compound  functional  remark  ΔE_seg (reference: same defect in bulk RhAl, negative = segregation favored) [eV]
Σ3 (112)[1-10] symmetric tilt grain-boundary diffusion of interstitial C in CsCl-type RhAl  r²SCAN  not checked against measurements  -2.05